Within GGA-PBEsol, ZrTiAu2Al2 (space group C2/m, No. 12) is found to have a calculated Eg of 0.0 eV.

Within r²SCAN, CdGaSn2 (space group P4/mmm) is found to have a formation enthalpy of 0.2 eV per atom.

Within r²SCAN, GaAs (space group P42/mnm, No. 136) (+3.6% biaxial strain in the (001) plane, other dimensions held) is found to have a calculated smallest direct gap of 0.431 eV. Experiment gives unstrained GaAs (ZnS type, F-43m) a band gap of 1.35 eV (298 K).

Within DFT-LDA, Rb2AgRhH6 (space group P-3m1, No. 164) (-1.5% biaxial strain in the (0001) plane) is found to have an E_strained − E_unstrained of 1.245 meV per atom and a half-trace of the in-plane stress tensor (compression negative) of -0.846 GPa.

Ta6C5 (space group C2/m, No. 12) was studied in r²SCAN, where its mass density equals 14.45 g/cm3, its average nearest-neighbor distance equals 2.154 Å, its cell length a equals 5.445 Å, its lattice parameter b equals 9.444 Å, its unit-cell edge length c equals 5.441 Å and its lattice angle β of the conventional cell equals 109.7 degrees.

Within LDA (VWN), Ni2Pt2Al (space group C2/m) is found to have a DOS within ~0.2 eV of EF of 1.116 states/eV per atom.

CaI2 (space group P42/mnm) was studied in HSE06@PBE, where its calculated Eg equals 4.6 eV. In the lab, CaI2 (P-3m1) shows a band gap of 6.0 eV.

Within r²SCAN+SOC, HfZrPtSe6 (space group Cm, No. 8) is found to have a directional harmonic mean hole mass ⟨1/mh*⟩⁻¹ of 0.421 m₀.

HfRu2B2 (space group I4/mmm, No. 139) (at 12 GPa) was studied in optB88-vdW, where its DOS within ~0.2 eV of EF equals 0.574 states/eV per atom.

Within HISS, CuHg2GaS4 (space group I-4, No. 82) is found to have a calculated smallest direct gap of 1.581 eV and a directional harmonic mean hole mass ⟨1/mh*⟩⁻¹ of 0.356 m₀.

In2BC2 (space group I4/mmm, No. 139) was studied in r²SCAN, where its lowest optical-branch frequency at the BZ center (negative for an imaginary mode) equals 89.22 cm⁻¹.

Within DFT-LDA, Sc4NbTe4 (space group C2/m, No. 12) is found to have a DOS within ~0.2 eV of EF of 0.830 states/eV per atom.

TiCrNiAl (space group F-43m) (+2.4% uniaxial strain along [001]) was studied in AM05+SOC, where its magnetic moment per atom equals 0.5 μB/atom.

Within r²SCAN, Al2SiSe (space group I-42d, No. 122) (on the lattice of Al2SiTe) is found to have an average nearest-neighbor distance of 2.540 Å and an avg. NN distance at the Se site (4 neighbors) of 2.667 Å.

MgHg4S4Se (space group R3m, No. 160) (-1.6% biaxial strain in the (0001) plane) was studied in GGA-PBEsol (remark: without LO-TO splitting), where its ω_max(Γ) equals 357 cm⁻¹.

LiLu2RuO6 (space group P21/c, No. 14) (-2.4% uniaxial strain along [010]) was studied in GGA-PBEsol (remark: without LO-TO splitting), where its ω_max(Γ) equals 680 cm⁻¹.